Simulation summary

| crystal | space group | system | theory | remark | result |
|---|---|---|---|---|---|
| hexagonal La-Rh-Al compound La2RhAl3 | #194 | (0001) face, a half-occupied layer of Rh termination above La | DFT-r2SCAN | - | outward relaxation of surface Rh atoms relative to the slab center -0.43 Å |
| monoclinic Cd3Te2Se | #9 | H_i defect, in the growth that favours it most | r2SCAN+rVV10 with HSE06 band edges | - | formation energy with the Fermi level at midgap 1.67 eV |
| w-AlN | - | B_N defect | DFT-HSE06 | - | ε(1-/2-) − E_v 3.64 eV; E_c − ε(1-/2-) 1.96 eV |
| two-layer pseudowollastonite (CaSiO3) | - | Va_O defect, site 8f at 0.23 0.4 0.39 | r2SCAN with HSE06 band edges | further charges may be stable | emission FWHM at 300 K for electron capture in charge state +1 0.85 eV |
| olivine-type Mg2GeSe4 | - | F_Se defect, site 8d at 0.17 0.52 0.25 | r2SCAN with HSE06 band edges | - | ε(1+/0) − E_v 1.32 eV; E_c − ε(1+/0) 1.11 eV; ε(0/1-) − E_v 1.38 eV; E_c − ε(0/1-) 1.05 eV |
| orthorhombic Ca-Zn compound Ca3Zn8 | #71 | (100) face, Ca3Zn8 termination above Ca3Zn8 | DFT-r2SCAN | - | workfunction 3.34 eV |
| Ge1.5Si1.5N4 | P63/m | random alloy | DFT-r2SCAN | - | atomic volume 11.3 Å³ per atom |
| η-Mn3N2 | - | dilute Co solute | DFT-r2SCAN | it replaces Mn; with a chemical potential of -0.29 eV for the replaced atom | dissolution energy from the elemental solute 0.55 eV |
| rock-salt SrS | - | F_S defect, in the growth that favours it most | r2SCAN+rVV10 with HSE06 band edges | - | formation energy with the Fermi level at midgap -0.42 eV |
| monoclinic AlVO4 (aluminum vanadium oxide) | #12 | Va_Al defect | r2SCAN with HSE06 band edges | further charges may be stable | emission FWHM at 300 K for electron capture in charge state +1 0.57 eV |
| monoclinic Mg5CdS6 (magnesium cadmium sulfide) | #12 | (10-1) face, Mg5CdS6 termination above Mg5CdS6, from the bulk band edges | DFT-r2SCAN | - | ionization potential (IP) 5.36 eV |
| rhombohedral TlBiTe2 (thallium bismuth telluride) | #166 | (0001) face, a half-occupied layer of Tl termination above Te | r2SCAN+rVV10 | - | surface energy γ 0.33 J/m² |
| tetragonal YPd2Ge2 (yttrium palladium germanide) | #139 | neutral Va_Y defect, Y-rich | DFT-r2SCAN | - | ΔE_f 4.20 eV |
| orthorhombic MgSeO3 | #62 | Sc_Mg defect | r2SCAN with HSE06 band edges | - | ε(1+/1-) − E_v 3.44 eV; E_c − ε(1+/1-) 2.18 eV |
| Ba3NiNb2O9 | P-3m1 | (0001) surface, ending in half a plane of Ni over BaO3 | r2SCAN+U | - | local magnetic moment of the topmost Ni atoms 1.50 μB |
| orthorhombic VCrO4 | - | (010) face, a half-occupied layer of Cr termination above 2 O | r2SCAN+U | - | outward relaxation of surface Cr atoms relative to the slab center -1.31 Å |
| monoclinic ZnBe2Se3 (zinc beryllium selenide) | #9 | Zn_Se defect, site 4a at 0.1 0.42 0.37, in the growth that favours it most | r2SCAN with HSE06 band edges | further charges may be stable | formation energy (charge +2, Fermi level at VBM) 0.45 eV; formation energy (charge +1, Fermi level at VBM) 1.77 eV; formation energy (charge 0, Fermi level at VBM) 3.67 eV; formation energy (charge -1, Fermi level at VBM) 6.11 eV; formation energy (charge -2, Fermi level at VBM) 9.50 eV; formation energy (charge -3, Fermi level at VBM) 13.65 eV |
| orthorhombic Ca2MoO4 (calcium molybdenum oxide) | #61 | (001) face, O termination above Ca, from the bulk band edges | r2SCAN+U | - | electron affinity (EA) 1.48 eV |
| BaAl2(P2O7)2 | P-1 | C on O's site, site 2i at 0.23 0.64 0.98 | DFT-HSE06 | - | ε(2+/1+) − E_v 1.65 eV; E_c − ε(2+/1+) 5.83 eV; ε(1+/0) − E_v 3.56 eV; E_c − ε(1+/0) 3.91 eV; ε(0/1-) − E_v 4.07 eV; E_c − ε(0/1-) 3.41 eV |
| tetragonal Ga2TeSe2 | #109 | Va_Te defect | DD-RSH-CAM | further charges may be stable | ε(2+/0) − E_v 0.49 eV; E_c − ε(2+/0) 2.46 eV; ε(0/1-) − E_v 1.91 eV; E_c − ε(0/1-) 1.04 eV; ε(1-/2-) − E_v 2.11 eV; E_c − ε(1-/2-) 0.84 eV |
| wurtzite GaN | - | Ca_Ga–In_Ga center | DFT-HSE06 | - | association energy (Fermi level at the valence band maximum, > 0 is attractive) 0.02 eV; association energy (Fermi level in the middle of the gap, > 0 is attractive) -0.05 eV; association energy (Fermi level at the conduction band minimum, > 0 is attractive) -0.05 eV; association energy (neutral defects, > 0 is attractive) -0.02 eV |
| cubic Nb4Ni2N (niobium nickel nitride) | #227 | dilute Y solute | DFT-r2SCAN | it replaces Nb | solution enthalpy at the solid solubility limit 1.19 eV; volume change 7.3 Å³ per solute atom |
| hexagonal BaAlBO3F2 | #190 | N_O defect | r2SCAN with HSE06 band edges | - | ε(3+/2+) − E_v 0.83 eV; E_c − ε(3+/2+) 7.47 eV; ε(0/1-) − E_v 3.48 eV; E_c − ε(0/1-) 4.82 eV |
| orthorhombic Y-Mg-Zn compound Y6Mg5Zn | #65 | (100) face, Y6Mg5Zn termination above Y6Mg5Zn | DFT-r2SCAN | - | outward relaxation of surface Zn atoms relative to the slab center -0.61 Å |